Crystal  Case  Theory  Remark  Result
Ir(CH3C(O)CC(CH3)O)(acac)2 adsorbed on Ir(111)  acac: acetylacetonate  rev-vdW-DF2  -  shortest adsorbate-surface Ir-Ir bond length 2.58 Å; shortest O–Ir bond length between adsorbate and surface 2.10 Å; shortest C–Ir bond length between adsorbate and surface 2.05 Å; maximum C–C bond distance in the adsorbate 1.55 Å; longest C-O bond length in the adsorbate 1.43 Å; longest Ir-O bond length in the adsorbate 2.08 Å
compacted SiO2 glass  reaction Si-O + HF → Si-F + H-O of one molecule with one Si-O bond, site selected for a low-lying product state, Si–O distance 1.64 Å, first shell of 4 O for the attacked Si and 2 Si for the leaving O, Si–O–Si = 123°  r2SCAN+rVV10  this method missed its lab check on reaction energies; the glass is a bond-switching model  ΔE_rxn (vs. free molecule + empty glass, negative = favourable) -1.23 eV